* MnFe6Ga6 (Immm), neutral Mn-on-Ga antisite (6-fold site), 26-atom cell: GGA-PBEsol density of states within about 0.4 eV of the Fermi level 0.611 states/eV per atom, spin polarisation near the Fermi level -11.82 %, net spin moment of the cell 32.01 μB, largest spin moment on one atom 3.520 μB
* Ta3TiC3Si (Cm), (010)-oriented surface, d_slab = 6.1 Å: GGA-PBEsol mean distance to the nearest neighbour 2.105 Å, distance between the film's outermost nuclei 5.924 Å, shortest distance between two atoms 1.996 Å
* ZnB4O7 (Cmcm), Al-on-B substitution (site 1 of 2), on 1 of 16 sublattice sites: r²SCAN lattice constant a 10.91 Å, lattice constant b 6.520 Å, lattice constant c 5.249 Å, mean distance from the doped site to its 4 nearest neighbours 1.734 Å, change in volume per atom 2.722 %
* Cs3RbCd2Pb2 (Pm): HSE calculated widest gap near the Fermi level 0.611 eV, calculated gap between filled and empty levels 0.611 eV
* NbSe2IBr (P-1), atomically thin sheet, 4L: HSE12s electron effective mass 1.43 m_e
* InGa3AlP5 (Cm), (010)-oriented surface, d_slab = 5.9 Å: HSE12 electron affinity 4.63 eV
* LiLaGe2 (Pnma), (001)-oriented surface, d_slab = 21.5 Å: AM05 density of states within about 0.2 eV of the Fermi level 0.277 states/eV per atom
* In2Sn5 (Immm), (100) surface, 6.7 Å film: HSEsol calculated band gap 0.00 eV
* Mg2Ga (P63/mmc), In-on-Mg substitution, on 1 of 36 sublattice sites: HSE (remark: doubtful: it includes the strain energy of another functional's geometry) substitution energy -0.08 eV
* AlB2-type NbB2, F-on-B substitution, on 1 of 16 sublattice sites: r²SCAN lattice constant a 3.150 Å, lattice constant c 3.335 Å, mean distance from the doped site to its 3 nearest neighbours 1.924 Å, change in volume per atom 3.418 %
* CsVI3 (P63/mmc), (10-10)-oriented surface, d_slab = 13.8 Å: PBEsol+DMFT (remark: not the ground state) largest lasting moment of a d shell in the paramagnet 3.003 μB, largest instantaneous moment of a d shell 3.089 μB
* GeSi5 (P2): TASK calculated widest gap near the Fermi level 0.906 eV, calculated gap between filled and empty levels 0.906 eV